First-principles data

Formula	Space group	Case	Method	Result
Li4Ta3TeO12	P1	-	r2SCAN, from the Fermi surface	mean plasma frequency 1.80 eV
ZnBe₂Se₃	Cc	temperature: 300, mass of: Be, mass: 40.0	Boltzmann equation in r2SCAN, with Be's mass set to 40	κ_l,avg (300 K, BTE, r2SCAN, mass of one element modified) 16.18 W/m·K; lattice thermal conductivity along the most conductive direction at room temperature (BTE, r2SCAN, atomic mass of one element changed) 16.90 W/m·K; r2SCAN BTE phonon thermal conductivity κ_ph in the direction of poorest heat conduction at room temperature, with one element assigned a different mass 15.18 W/m·K; κ_lat anisotropy ratio (max/min) at room temperature from the r2SCAN phonon BTE with mass substitution on a single element 1.11; isotopically pure average lattice thermal conductivity at room temperature (r2SCAN, BTE, one element's mass changed) 17.00 W/m·K; r²SCAN BTE mode-averaged phonon linewidth normalized by frequency at room temperature with mass substitution on one element 0.52 %
Pt₂AgGa	P4/mmm	wavelength: 633, thickness: 10	r2SCAN, from the optical spectrum	conduction-electron plasma energy 6.91 eV
Ag₂NiF₆	P2₁/c	temperature: 300	Boltzmann equation in r2SCAN	mean relative phonon linewidth at room temperature (r2SCAN) 5.6 %; proportion of κ_L due to wave-like phonon tunnelling at room temperature (Boltzmann equation, r2SCAN) 29.52 %